Simulation summary

crystal  symmetry  case  functional  remark  result
Fe3Ni  P63/mmc  (10-12) surface  r2SCAN  perhaps lowered by a distortion  surface energy γ 2.31 J m-2
Fe6InO18Rh5  No. 143  -  r2SCAN+U  -  bulk modulus B0 225 GPa
ordered Ba0.5Ca0.5SnSb2  No. 26  -  r2SCAN  -  calculated electronic band gap 0.00 eV
ScSBr  Pmmn  -  r2SCAN+rVV10  -  G-modulus 22 GPa; Young's modulus 52 GPa
Ba2S5Y2  No. 11  -  r2SCAN  -  mass density 4.08 g/cc; energy above the convex hull of competing phases 52 meV atom⁻¹; cohesion energy 5.43 eV atom⁻¹
ordered AlAs0.5P0.5  No. 115  -  the RPA on formation and cohesion (on r2SCAN's orbitals)  -  cohesive energy E_coh from ACFDT-RPA 3.88 eV atom⁻¹
OSnZn  No. 139  -  r2SCAN+rVV10  -  formation energy -0.85 eV atom⁻¹
NiCoSnO5  Cc  -  r2SCAN+U+rVV10  -  calculated lowest direct bandgap 0.29 eV
Mo3Si4Tb2  No. 14  -  r2SCAN  -  formation energy -0.69 eV atom⁻¹
Ga8Ho3InRu3  No. 221  -  r2SCAN  -  bulk modulus B0 124 GPa
pyrochlore Sc2Si2O7  Fd-3m  -  diffusion Monte Carlo on cohesion (with LDA's fixed nodes)  -  atomisation energy per atom calculated with diffusion QMC 6.73 eV atom⁻¹
BIr4  No. 59  -  r2SCAN  -  mass density 19.69 g/cc; energy above the convex hull of competing phases 69 meV atom⁻¹; cohesion energy 6.99 eV atom⁻¹; density of states at the Fermi level 0.70 per eV per atom
CaO21Sr6Ta4V2  No. 5  -  r2SCAN  -  bulk modulus B0 140 GPa
Co3Ni3C  P31m  (10-11) surface  PBEsol  -  surface energy γ 2.53 J m-2
FeNiSb  No. 216  -  r2SCAN  -  G-modulus 49 GPa; Young's modulus 129 GPa
Cs2H6Si  No. 225  -  r2SCAN  -  average energy required to remove all H2 0.74 eV per molecule; relative mass loss Δm/m0 on full H2 removal 2.02 %
BaCu2Ti4  No. 129  -  r2SCAN  the magnetic order is undecided  largest atomic magnetic moment 0.10 Bohr magnetons; μ_0M_s 0.02 T; Fermi-level spin polarization magnitude 1 %
AlCo2W3  No. 2  -  r2SCAN  -  mass density 14.20 g/cc; energy above the convex hull of competing phases 63 meV atom⁻¹; cohesion energy 6.27 eV atom⁻¹; density of states at the Fermi level 0.44 per eV per atom
CCrMoTa  No. 129  -  r2SCAN  -  largest atomic magnetic moment 2.69 Bohr magnetons; μ_0M_s 0.00 T; Fermi-level spin polarization magnitude 0.00 %
CCo3Li  No. 221  -  PBEsol  -  total magnetic moment per atom 0.39 μB per atom
Co2NbTe6  No. 194  -  r2SCAN+rVV10  -  mean atomic volume 24.0 A^3/atom
AuRu3Sc  No. 8  -  r2SCAN  -  formation energy -0.04 eV atom⁻¹
PdPt9  No. 187  -  r2SCAN  -  formation energy 0.01 eV atom⁻¹
BiO2Se  No. 1  -  r2SCAN+rVV10  -  mass density 7.36 g/cc; energy above the convex hull of competing phases 24 meV atom⁻¹; cohesion energy 3.78 eV atom⁻¹
AlO3Rh  No. 12  -  r2SCAN+U  -  calculated electronic band gap 1.79 eV
AlSi6  No. 25  treated as non-magnetic  r2SCAN  -  mean atomic volume 19.8 A^3/atom
KFeO2 (potassium monoferrite)  No. 122  (110) facet  r2SCAN  -  E_vac − E_VBM 4.07 eV
Fe2O5  No. 97  transition: Néel  HSE06 fit to orders  -  MFA antiferromagnetic ordering temperature T_N by total-energy mapping with the HSE06 hybrid functional 1095 K; Weiss temperature θ from exchange constants fitted to HSE06 spin-configuration energies -1287 K; magnon band width W_mag (HSE06 fit to spin configurations) 120 meV; spin-wave velocity (HSE06, total-energy mapping) 46.1 km/s
Ge5Nb3  No. 15  -  r2SCAN  -  total magnetic moment per atom 0.00 μB per atom
LiAsF6 (lithium hexafluoroarsenate(V))  No. 148  -  HSE06  -  calculated lowest direct bandgap 8.39 eV
In6Nb3Si  No. 113  -  r2SCAN  the magnetic order is undecided  total magnetic moment per atom 0.01 μB per atom
Zr5Os2B8  Immm  -  r2SCAN  -  bulk modulus B0 242 GPa